BaSrAsBr (space group R3m, no. 160) by PET-OMAD-S (machine-learned potential) => volume 34.9 Å³/atom
SiZr2TiO8 (space group Cmm2, no. 35) by SCAN (remark: doubtful: it includes the strain energy of another functional's geometry) => formation energy -3.38 eV/atom
Ba2GaO3Cl (space group P4/nmm, no. 129), lattice parameters set to Ba2InO3Cl values by r²SCAN+D3(BJ) => calculated band gap 2.00 eV
FrAlO2 (space group Fd-3m, no. 227) by PET-MAD-S 1.6+D3(BJ) (machine-learned potential) (remark: without LO-TO splitting) => highest zone-center phonon 859 cm-1